DFT results

Ga5Ca (space group Immm)
functional: r2SCAN
R(450 nm): 72 %
R(550 nm): 75 %
R(633 nm): 75 %
R(650 nm): 75 %

BiLa4AsSe2 (space group P2/m)
functional: r²SCAN+rVV10
R(450 nm): 30 %
R(550 nm): 30 %
R(633 nm): 26 %
R(650 nm): 25 %

In2Cu2Pd2TiZr (space group P-4m2)
functional: r2SCAN
R(450 nm): 39 %
R(550 nm): 42 %
R(633 nm): 44 %
R(650 nm): 46 %

Sc3Al5 (space group Cmcm)
functional: r2SCAN
R(450 nm): 49 %
R(550 nm): 54 %
R(633 nm): 55 %
R(650 nm): 55 %